## sodium aluminum hydride Na2AlH5 (space group P4/mmm, tetragonal)
HSE06 results
CBM effective mass: 0.44 m_e

## Ta5Rh intermetallic (space group C2/m, monoclinic)
MACE-MPA-0 (machine-learned potential) results
remark: without LO-TO splitting
highest optical phonon frequency at Γ: 159 cm-1